orthorhombic HfAu$_{3}$ in #59, in the setting with a < b; r²SCAN with spin–orbit coupling (remark: not checked against measurements); electron-phonon coupling constant λ 0.406; transport electron-phonon coupling constant λ_tr (along a) 0.405; transport electron-phonon coupling constant λ_tr (along b) 0.452; transport electron-phonon coupling constant λ_tr (along c) 0.434; logarithmic average phonon energy ω_log 8.83 meV